First-principles data

Task: estimate the r2SCAN result for Y₂IrO₅ (P1̄) (remark: the magnetic order is undecided).
Answer: total magnetic moment per atom 0.06 μB/atom

Q: What does r2SCAN give for PdHfO4 (Pca21)?
A: The total magnetic moment per atom is 0.00 μB/atom.

Task: estimate the r2SCAN+rVV10 result for CuPtMo₂S₆ (C2).
Answer: total magnetic moment per atom 0.00 μB/atom

Task: estimate the r2SCAN+rVV10 result for YRhGaSb3 (P4/nmm) (remark: the magnetic order is undecided).
Answer: total magnetic moment per atom 0.00 μB/atom